Crystal & Symmetry & Case & Method & Remark & m_e* [m_e] \\
\hline
VPO5 & P4/nmm & - & r²SCAN+D3(BJ) & - & 2.13 \\
MgLa2PtO6 & P2_1/c & - & r²SCAN & doubtful & 1.74 \\
PbAt2 & P6_3mc & freestanding sheet, 2-layer slab & LDA & - & 0.17 \\
LaPtSbO6 & P312 & - & r²SCAN & doubtful & 2.83 \\
ordered PbS0.8Te0.2 & Immm & - & r²SCAN & doubtful & 0.18 \\
LaAgW2O8 & I-4 & - & r²SCAN & doubtful & 1.48 \\
Ca2Ag2BiSb & Pmc2_1 & - & HSE & - & 0.07 \\
YAgS2 & P-42_1m & - & MS1 & - & 0.44 \\
GaAl2PSb2 & Imm2 & - & MS1 & - & 0.20 \\
KRb3Li4Te4 & I4mm & - & AK13 & - & 0.74 \\
AgCuAl2S4 & I-42m & - & r²SCAN & - & 0.25 \\
CuAl2PSe2 & F222 & - & vdW-DF-C09 & doubtful & 0.25 \\
LaH2I & P-3m1 & freestanding sheet, 1-layer & r²SCAN+D3(BJ) & - & 1.38 \\
SrSb2O6 & C2/m & - & r²SCAN & - & 0.42 \\
SbSeCl & R-3m & freestanding sheet, 5-layer slab & PBEsol+D3(BJ) & - & 0.18 \\
BiSb5SeTe8 & Cm & - & r²SCAN+D3(BJ) & doubtful & 0.17 \\